Computed values

formula; symmetry; case; theory; energy relative to the unstrained cell [meV/atom]; mean in-plane stress, positive in tension [GPa]
MgCdSSe; P3m1; -0.8% biaxial strain in the (10-10) plane; GGA-PBE; 0.756; -0.575